Calculated properties

otherwise H-terminated Si(110), reaction SiH2Cl2(g) → SiHCl2* + H* (dissociative adsorption) at two bonded surface atoms (bare Si and bare Si), 1.25 nm² surface cell | r2SCAN+rVV10 | d(Si–Si) at the TS (bond formed): 2.94 angstrom | d(H–Si) at the TS (bond formed): 1.65 angstrom | d(Si–H) at the TS (bond cleaved): 1.65 angstrom | lower bound on the imaginary vibrational wavenumber of the transition state: 117 cm^-1